Calculated properties

## unmodified rhenium (0001), ordered monolayer of the thiol C8H18S (R-SH → RS* + ½ H2, R = octyl)
rev-vdW-DF2 results
remark: not checked against measurements; a small difference, which magnifies errors
reaction energy per added molecule (on going from 3.81 to 4.36 per nm², negative if favourable): -1.8 eV
reaction energy per added molecule (on going from 4.36 to 5.08 per nm², negative if favourable): -1.9 eV

## nitrogen at the Σ5 (210)[001] symmetric tilt grain boundary in fcc gold, areal solute density 1/0.76 nm⁻²
r2SCAN results
remark: not checked against measurements
free-surface segregation energy from an interstitial site in bulk Au (negative if bound) (solute at its most stable site on either fracture surface): -1.24 eV

## gas-phase dissociation CoCp(C2Me2)(CO) → Co(C2Me2)(CO) + Cp, C2Me2: 2-butyne
PBE0-D3(BJ)//ωB97X-D3(BJ) results
remark: not checked against measurements; the double hybrid and the other functionals disagree
bond dissociation energy at 0 K: 2.86 eV

## hexagonal Al1 N1 Ti2 [P63/mmc], C bound to the Al vacancy, C coordination: 3 Ti + 2 Al
r2SCAN results
remark: rough, from a coarse k-mesh
relaxation volume: -2.6 Å³

## the gas-phase dissociative electron attachment e⁻ + HfCpBr2 → HfCpBr + Br⁻
CCSD(T)//ωB97X-D3(BJ) results
remark: not checked against measurements; a ground state's spin is unsure
thermochemical threshold energy at 0 K: 1.30 eV

## cubic molybdenum [Im-3m], complex of two chlorine atoms replacing two molybdenum atoms, supercell of 108 sites, pair 3.01 Å apart on sites 3.15 Å apart, no host atom adjacent to both
r2SCAN results
remark: this method missed its lab check on indium's pairs in Cu and Ag
binding energy (positive if they attract): 0.918 eV

## zinc-blende InP [F-43m], P on In's site, charge 0, C3v symmetry, local vibrational mode: the 2nd highest of 6, mostly of atoms other than the defect's P, 2-fold degenerate, in a phonon gap
r2SCAN results
share of the mode's kinetic energy (on a P 2.26 Å from the defect's P, the highest in share of 3 such): 0.27
share of the mode's kinetic energy (on a P 2.26 Å from the defect's P, the 2nd highest in share of 3 such): 0.25
share of the mode's kinetic energy (on a P 2.26 Å from the defect's P, the 3rd highest in share of 3 such): 0.17

## Si(110):H (1 H per top Si) + 1.6 HCl/nm², recoil ejection of SiHCl2 from the surface, COM kick to SiHCl2 along the outward normal, E_recoil = 4.212 eV, 1 Si-Si bond to slab, group's Si at depth 1.09 Å from topmost atom, A_cell = 1.25 nm², T = 0 K, one run
r2SCAN molecular dynamics results
kinetic energy of the SiHCl2 along the normal (at 18.39 fs): 3.62 eV
kinetic energy of the SiHCl2 along the normal (at 40.39 fs): 2.56 eV
kinetic energy of the SiHCl2 along the normal (at 64.59 fs): 1.61 eV
kinetic energy of the SiHCl2 along the normal (at 97.59 fs): 0.73 eV
kinetic energy of the SiHCl2 along the normal (at 156.99 fs): 0.21 eV

## Ge(110)–H (one H per surface Ge) after uptake of 0.7 O per nm², reaction O(g) → O(surface), cell area 1.36 nm²
RPBE//r2SCAN+rVV10 results
remark: r2SCAN+rVV10 missed its lab check on metals
mean reaction energy (from zero up to this coverage): -5.16 eV

## Co(CH2CHCH2)(CO)3* → Co(CH2CHCH2)(CO)2* + CO* step on Si-terminated CoSi2(111) already holding 2.7 N(CH3)2* per nm², A = 1.49 nm²
RPBE//rev-vdW-DF2 results
remark: the path may rise further; any barrier to entering the layer is left out; only an estimate, as no saddle converged
energy of the transition state relative to the gas-phase reactant: 1.58 eV

## gallium vacancy near the heterointerface of pseudomorphic Al0.25Ga0.75N grown on GaN(0001), 4.2 Å into the GaN from interface 2, the N face, (000-1), of GaN against Al0.25Ga0.75N, at a site bonded to 4 N, Fermi level at the VBM of GaN, against α-Ga
HSE06 results
remark: one site in one model; a hybrid's energy for a metal is a doubtful reference; not checked against measurements
formation energy (charge 0): 7.86 eV
formation energy (charge -1): 9.25 eV
formation energy (charge -2): 11.06 eV
formation energy (charge -3): 13.29 eV

## the reaction SiH3N(CH3)2* → N(CH3)2* + SiH3* on Ru/Si-terminated CsCl-type RuSi(110) precovered with 12.3 O per nm², 0.97 nm² cell
r2SCAN+rVV10//rev-vdW-DF2 results
remark: the same calculation in rev-vdW-DF2 missed its lab check on clean surfaces' barriers; the surface itself rearranges; counts from the reactant's rearranged layer; the top may be too high, as its layer is in a higher form than the reactant's; the search may have missed a lower arrangement of the layer; may include a further rebuilding of the surface
energy of the transition state relative to the gas-phase reactant: 1.76 eV